transition-state theory on rev-vdW-DF2//r2SCAN+rVV10 (no better than guessing on published processes) predicts that the initial uptake of HfCl4 after the inhibitor 3-hexyne (100 Pa; a layer with a one-molecule gap in each cell wherever it stays) on uncovered Cu(111) compared with OH/NH-terminated β-Si3N4(0001) (6.0 and 6.0 per nm² respectively) (precursor at 10 Pa) (remark: this method missed its lab check on sticking probabilities; first steps on ideal surfaces, not a film's selectivity; the limits are for a further step that takes 1 s or no time; the slab has a lower form; this approach missed its lab check on selectivity; uptake on hydroxylated Si3N4 may be too low) has a lower limit of lg of the ratio of uptake rates, Cu(111) over hydroxylated Si3N4, at 150 °C of -8.8, a lower limit of lg of the ratio of uptake rates, Cu(111) over hydroxylated Si3N4, at 350 °C of -3.3, an upper bound on log10 of the Cu(111):hydroxylated Si3N4 uptake-rate ratio at 150 °C of 9.2 and an upper bound on log10 of the Cu(111):hydroxylated Si3N4 uptake-rate ratio at 350 °C of 7.7.